We ran r2SCAN+rVV10 on LiCuCdSiSe4 (space group P21/c, no. 14) and found that its shear modulus is 14 GPa and its Young's modulus is 37 GPa. When manganese disilicide (space group Fddd, no. 70) is calculated with r²SCAN, the density is 5.29 g/cm³, the cohesive energy is 4.30 eV/atom and the states at Fermi level is 0.142 per eV per atom. Measurements on MnSi2 (phase not stated) find a density of 5.24 g/cm³ (286 K). When BaPdSe (space group Cmcm) is calculated with r2SCANh, the net magnetic moment is 0.00 μB per atom. We ran r²SCAN on the (10-12) surface plane of BaCuP (space group P63/mmc, no. 194) (remark: on (10−12), nearest to Ba and P) and found that its barrier to splitting gaseous NH3 in r2SCAN is 0.01 eV, its barrier to splitting adsorbed NH3 in r2SCAN is 0.77 eV, its transition-state energy for splitting NH3 in r2SCAN is 0.01 eV and its energy of NH3's fragments side by side in r2SCAN is -0.77 eV. We ran r2SCAN+U on Mg13NbV6F40 (space group Pmmm, no. 47) and found that its volume is 11.6 Å³ per atom. We ran r²SCAN on CuCdGaS3 (space group Cm, no. 8) and found that its density is 4.58 g/cm³, its energy above competing phases is 28 meV/atom and its cohesive energy is 3.49 eV/atom. When La3BiTe3 (space group P213, no. 198) is calculated with r2SCAN+rVV10, the density is 7.33 g/cm³, the energy above competing phases is -20 meV/atom and the cohesive energy is 4.99 eV/atom. We ran HSE06 with spin-orbit coupling on BeHgSi2As4 (space group I-4, no. 82) and found that its calculated band gap is 1.55 eV. We ran r²SCAN on Ni2TaAl (space group Fm-3m) and found that its net magnetic moment is 0.00 μB per atom. We ran r²SCAN on LiBaAl3N4 (space group I4/m, no. 87) and found that its shear modulus is 93 GPa and its Young's modulus is 227 GPa. When Ti12O25 (space group C2/m, no. 12) is calculated with r²SCAN (remark: the magnetic order is undecided), the largest atomic moment is 0.52 μB, the magnetisation is 0.03 T and the lead of parallel spins over the best other order is 0.0 meV per magnetic atom. We ran r²SCAN on the (111) surface plane of BiPaO4 (space group I41/amd, no. 141) and found that its surface energy is 0.72 J/m². When CsPd6Te2 (space group P4/mmm, no. 123) is calculated with r2SCAN+rVV10, the formation energy is -0.35 eV per atom. We ran r²SCAN on Ba8Al10O5(BO3)12 (space group P-1) and found that its net magnetic moment is 0.00 μB per atom. When Rb2Ba4Mn5TeO18 (space group R-3m, no. 166) is calculated with r2SCAN+U, the formation energy is -2.23 eV per atom. When La12BiNb3O28 (space group Pm, no. 6) is calculated with HSE, the density is 6.44 g/cm³.